Within MACE-MPA-0 (machine-learned potential), a neutral Co antisite on the Ir site in IrCo$_{2}$ (space group #164) (27-atom host supercell, Ir-rich regime) (remark: not the ground state) is found to have a defect formation energy of -0.29 eV.
Within WC, a neutral O vacancy in Cs6AuCuO2 (space group P-6m2) (30-atom cell, from the pure elements) (remark: doubtful: it includes the strain energy of another functional's geometry) is found to have a defect formation energy of 3.72 eV.
A neutral Nb vacancy in TaNbO5 (space group C2/m) (28-atom cell, from the pure elements) was studied in MACE-MPA-0 (machine-learned potential), where its defect formation energy equals 12.06 eV.
Within DFT-PBEsol, a neutral missing Mg atom (site 5 of 5) in Mg$_{5}$ZnO$_{6}$ (space group #8) (36-atom cell, μ$_{i}$ = μ$_{i}$(pure element)) is found to have a defect formation energy of 8.15 eV.